Within RPBE, Cu3SbTe4 (112) (I-42m) (remark: relaxed again to a volume 9% larger than its try's) is found to have an E_ads(H) from RPBE of -0.12 eV. Within RPBE, IrPt (0001) (R-3m) is found to have an E_ads(H) from RPBE of -0.188 eV, an adsorption energy of CO calculated with the RPBE functional of -1.14 eV and a relative adsorption energy Ead(H) − Ead(CO) at the RPBE level of 0.95 eV.